At the transition-state theory on HSE06-D3(BJ)//r2SCAN+rVV10 level, the reaction O-H* + Ru(acac)2(CO)2 → O-Ru(acac)(CO)2* + Hacac (Ru(acac)2(CO)2 = bis(acetylacetonato)dicarbonylruthenium) at a full inhibitor layer of acetic acid (bound by AcOH + OH* → C2H3O2* + H2O; 3.4 per nm²) on amorphous SiO2 with 4.1 OH per nm² (1.45 nm² cell, gas at 10 Pa) (remark: not checked against measurements; crowded by its periodic images; from a constrained structure, not a true saddle; one patch of a glass that a learned potential made; other bonds change too; the slab has a lower form; with estimated vibrations) shows a log10[k(250 °C)/s⁻¹] for the adsorbed precursor state reacting of -12.2.

At the transition-state theory on optB88-vdW//r2SCAN+rVV10 level, the reaction [C2H3O2]* + Hf(NO3)4 → NO3* + [C2H3O2]Hf(NO3)3 at a full inhibitor layer of acetic acid (bound by AcOH + NH2* → C2H3O2* + NH3; 4.3 per nm²), less one molecule per cell, on amorphous Si3N4 film surface with NH2 and NH site densities of 4.3 and 4.3 nm⁻², respectively (1.16 nm² periodic slab, gas held at 10 Pa) (remark: not checked against measurements; from a constrained structure, not a true saddle; its edge-sharing tetrahedra may be unusually reactive; one patch of a glass that a learned potential made; the slab has a lower form; with estimated vibrations) shows a log10[k(250 °C)/s⁻¹] for the adsorbed precursor state reacting of -7.6.